{"compound": "AgCuAl2", "space_group": "R3m", "system": "(11-20) surface, 5.8 Å film", "method": "SevenNet-0 (machine-learned potential)", "specific surface energy [J/m^2]": 0.96}
{"compound": "ilmenite-type LiNbO3", "system": "lead dopant on a lithium site (Pb_{Li}), 1 out of 8", "method": "GGA-PBEsol", "remark": "doubtful: it includes the strain energy of another functional's geometry", "substitution energy E_sub [eV]": 4.17}
{"compound": "Ta2AsP", "space_group": "Imm2", "system": "(010) surface, 6.8 Å film", "method": "PW91", "DOS near E_F (about ±0.2 eV) [states/eV per atom]": 0.506}
{"compound": "GeHfO4", "space_group": "P63mc", "system": "H substituting for O (site 1 of 2), 1 in 24", "method": "LDA", "total spin moment per cell [μB]": 1, "largest local spin magnetic moment μ_spin [μB]": 0.330}
{"compound": "NaCl-type TlBr", "system": "neutral hydrogen at an interstitial site (H_{i}), supercell of 32 atoms", "method": "GGA-PBE", "remark": "doubtful", "largest local spin magnetic moment μ_spin [μB]": 0.711}
{"compound": "MgSnO2", "space_group": "Pm", "method": "PBE0@PBE", "computed largest energy gap near the Fermi level [eV]": 3.477, "computed E_gap (HOMO-LUMO) [eV]": 3.477}
{"compound": "PdPtTe2", "space_group": "P21/m", "system": "(010) surface, 4.0 Å film", "method": "rev-vdW-DF2", "workfunction [eV]": 4.63}
{"compound": "HgSe", "system": "thin film exposing the (110) face, ≈9 Å thick, Se → Te substitution at the outermost Se sites", "method": "GGA-PBEsol", "mean distance to the closest neighbouring atom [Å]": 2.637, "thickness t measured between outermost atomic centres [Å]": 7.429, "distance from a substituted site to the nearest host atom in the film [Å]": 2.741}
{"compound": "ZnSiSb2", "space_group": "R3m", "system": "(11-20) surface, 10.7 Å film", "method": "GGA-PBEsol", "remark": "doubtful: it includes the strain energy of another functional's geometry", "specific surface energy [J/m^2]": 0.52}
{"compound": "MgZn4S5", "space_group": "Imm2, no. 44", "method": "r²SCAN", "reciprocal of the direction-averaged inverse hole effective mass [mₑ]": 0.460, "maximum phonon frequency at Γ (simulation cell) [cm⁻¹]": 370.8}
{"compound": "Ba5Ge3", "space_group": "P4/ncc, no. 130", "system": "neutral vacancy on the germanium sublattice (V_{Ge}) (next to 1 Ge), supercell of 32 atoms", "method": "GGA-PBEsol", "mean radial displacement of the defect's first coordination shell (positive outward) [Å]": -0.075, "largest displacement magnitude among host-lattice atoms [Å]": 0.273}
{"compound": "PbFI", "system": "bismuth dopant on a lead site (Bi_{Pb}) in a sheet, in-plane biaxial strain ε = +1.5%, substitution fraction 1/8", "method": "HSE", "remark": "doubtful", "electron affinity χ [eV]": 4.18}